Computed values

crystal	symmetry	system	theory	result
Sc2GeO5	P-1	-	r2SCAN meta-GGA	net magnetic moment 0.00 μB per atom
NdBi15SbOSe10(001) slab	Pm	-	r2SCAN meta-GGA	adsorption energy of whole H2O in r2SCAN -0.21 eV
SrIn2P2	P63/mmc	-	r2SCAN+rVV10	bulk modulus 59 GPa
Ti3W4C7	P3m1	-	r2SCAN meta-GGA	volume 10.3 Å³ per atom
ZrGe8Si3Se24	P1	(10-1) surface	r2SCAN+rVV10	surface energy 0.55 J/m²
BiSiTe3	R-3	-	r2SCAN+rVV10	shear modulus 13 GPa; Young's modulus 34 GPa
CuInTeS(102) slab	I212121	-	r2SCAN+rVV10	surface energy 0.51 J/m²
LiInI2(110) slab	I-42d	-	r2SCAN+rVV10	ionization potential 5.50 eV
Cs2NaTaTe4	Fddd	-	HSE06 hybrid DFT	calculated band gap 2.18 eV
Heusler Pd2HfSn	Fm-3m	-	r2SCAN meta-GGA	volume 17.6 Å³ per atom
Cu2HfI6(001) slab	P-1	-	r2SCAN+rVV10	surface energy 0.12 J/m²
Sr3Y(BO3)3	R-3	-	HSE06 hybrid DFT	net magnetic moment 0.00 μB per atom
In3Ga27Sn2O48	P1	-	r2SCANh	density 6.10 g/cm³
ThAl2Ge2(01-11) slab	P-3m1	slab: large	r2SCAN meta-GGA	adsorption energy of H by r2SCAN -0.25 eV; adsorption energy of N by r2SCAN -0.76 eV; adsorption energy of H less that of N by r2SCAN 0.51 eV
FeCoAs	P-62m	-	r2SCAN meta-GGA	bulk modulus 161 GPa
Ba3SrRu2O9	P63/mmc	-	r2SCAN meta-GGA	volume 15.7 Å³ per atom
Li2Mg3W5N10	Cmcm	-	r2SCAN meta-GGA	volume 9.6 Å³ per atom
NaAgAl2(CO3)2(OH)4	C2/m	-	r2SCAN meta-GGA	shear modulus 24 GPa; Young's modulus 65 GPa
Zr3Al(221) slab	Pm-3n	-	r2SCAN meta-GGA	work function 3.58 eV
CdZn3O4	R3m	-	r2SCAN+rVV10	net magnetic moment 0.00 μB per atom
Ba2GaAs2F	Ibam	-	HSE06+D3	formation energy -1.78 eV per atom
LiNi16IrO18	P312	-	r2SCAN+U	density 7.15 g/cm³; energy above competing phases 33 meV/atom
layered perovskite Rb2La2Ti3O10(001) slab	-	-	r2SCAN+U+rVV10	surface energy 0.27 J/m²
Tl4Al6SiO13	I-4c2	-	r2SCAN meta-GGA	density 5.27 g/cm³; energy above competing phases 59 meV/atom; cohesive energy 5.57 eV/atom
ReCl3	R-3m	-	r2SCAN+rVV10	bulk modulus 15 GPa
Ga23Ge2As12P11	P3m1	no spin	HSE06 hybrid DFT	density 4.74 g/cm³
KBaGaC6	P-3m1	-	r2SCAN+rVV10	bulk modulus 74 GPa
Mg13GeTe7Se7	R3	(01-15) surface	r2SCAN meta-GGA	surface energy 0.47 J/m²
NaInMo2O8	I-4	-	HSE06 hybrid DFT	calculated band gap 3.35 eV
Ca5Mn2O8(112) slab	Immm	-	r2SCAN+U	surface energy 1.16 J/m²
Co3B	Pnma	(021) surface	r2SCAN meta-GGA	surface energy 2.70 J/m²
Ba3Ti2O7	I4/mmm	-	r2SCAN+U+rVV10	formation energy -3.38 eV per atom